DFT results

At the GGA-PBEsol level, neutral Ni on the Mn site in Li2MnNiO4 (space group I-4m2) (simulation box of 32 atoms) (remark: doubtful) shows a net spin moment of the cell of 11.93 μB.
At the GGA-PBE level, a C atom occupying a N lattice site (site 2 of 6) in ordered In0.5Al0.5N (space group Cm) (site fraction 1/18) shows a net spin moment of the cell of 1 μB and a largest spin moment on one atom of 0.351 μB.
According to GGA-PBE, a Pb atom occupying an In lattice site in ordered InGa0.5Al0.5O3 (space group P-6m2) (site fraction 1/6) (remark: doubtful: the moment doesn't fit the electron count, so bands are partly filled on this k-mesh) has a net spin moment of the cell of 0.694 μB and a largest spin moment on one atom of 0.167 μB.
At the GGA-PBE level, a neutral Ge vacancy (site 10 of 15) in Ge15Si (space group P3m1) (48-atom cell) (remark: doubtful) shows a net spin moment of the cell of 0.422 μB and a largest spin moment on one atom of 0.025 μB.
At the r²SCAN level, a Ca atom occupying a Lu lattice site in LuH3O3 (space group P63) (site fraction 1/4) shows a net spin moment of the cell of 0.955 μB and a largest spin moment on one atom of 0.074 μB.
According to GGA-PBE, a P atom occupying an O lattice site in t-ZrO2 (site fraction 1/16) (remark: doubtful) has a net spin moment of the cell of 1 μB and a largest spin moment on one atom of 0.491 μB.
According to r²SCAN, neutral Nb on the Li site in ferroelectric LiNbO3 (space group R3c) (simulation box of 40 atoms) has a net spin moment of the cell of 2 μB and a largest spin moment on one atom of 0.527 μB.
According to GGA-PBEsol, neutral Al on the vanadium site in TiVAl2O6 (space group R-3) (simulation box of 40 atoms) has a net spin moment of the cell of 10 μB and a largest spin moment on one atom of 2.158 μB.
At the r²SCAN level, a Ga atom occupying a Cd lattice site (site 3 of 6) in Cd6Se5Te (space group P3m1) (site fraction 1/18) (remark: doubtful: the moment doesn't fit the electron count, so bands are partly filled on this k-mesh) shows a net spin moment of the cell of 0.556 μB and a largest spin moment on one atom of 0.109 μB.
According to GGA-PBE, a Mg atom occupying a Cu lattice site in LaCuOTe (space group P4/nmm) (12.5% Mg substitution) (remark: doubtful: the moment doesn't fit the electron count, so bands are partly filled on this k-mesh) has a net spin moment of the cell of 0.731 μB and a largest spin moment on one atom of 0.028 μB.
According to PW91, a neutral Zn vacancy (next to 1 S and 3 Se) in Zn2SSe (space group P3m1) (36-atom cell) (remark: doubtful: the moment doesn't fit the electron count, so bands are partly filled on this k-mesh) has a net spin moment of the cell of 0.750 μB and a largest spin moment on one atom of 0.173 μB.
At the r²SCAN level, a Sn atom occupying an Al lattice site in γ-LiAlO2 (site fraction 1/8) shows a net spin moment of the cell of 1 μB and a largest spin moment on one atom of 0.141 μB.
At the GGA-PBE level, neutral interstitial Co in YCoGa5 (space group P4/mmm) (simulation box of 28 atoms) (remark: doubtful) shows a net spin moment of the cell of 0.711 μB and a largest spin moment on one atom of 0.520 μB.
According to GGA-PBE, a neutral missing Co atom in a sheet of CoCrS2Br2 (simulation box of 36 atoms) (remark: doubtful) has a net spin moment of the cell of 14.33 μB.
At the GGA-PBEsol level, Zr substituting for Ta in K2TaNbO6 (space group P4/mmm) (1 in 4) (remark: doubtful: the moment doesn't fit the electron count, so bands are partly filled on this k-mesh) shows a net spin moment of the cell of 0.515 μB and a largest spin moment on one atom of 0.028 μB.
According to r²SCAN+D4, a Cl atom occupying a Te lattice site (site 3 of 3) in ordered BiTe0.5Se0.5 (space group P3m1) (site fraction 1/9) (remark: doubtful) has a net spin moment of the cell of 0.002 μB and a largest spin moment on one atom of 0.000 μB.